[GLLB-SC] monoclinic HfPt2S2Se4 [#12] (remark: doubtful): m_e* = 0.74 m0
[TM] rhombohedral CsBrF6 [#166] (remark: doubtful): m_e* = 2.79 m0
[r2SCAN] monoclinic lanthanum cobalt platinum oxide (La2CoPtO6) [#14]: m_e* = 3.19 m0
[WC] monoclinic Y2TaNbN4O2 [#6] (remark: doubtful): m_e* = 1.13 m0
[PBEsol] CdGa2SiAs4 [I-42m]: m_e* = 0.03 m0
[PBEsol] triclinic Ag4Zn4AlGa3Te12 [#1] (remark: doubtful: the gap is so narrow that the bands may be inverted): m_e* = 0.05 m0
[HSE06] Mg2Cd4Te3Se3 [P1]: m_e* = 0.14 m0
[r2SCAN+SOC] monoclinic W2S3Te [#12], 2D sheet, 2 layers: m_e* = 0.47 m0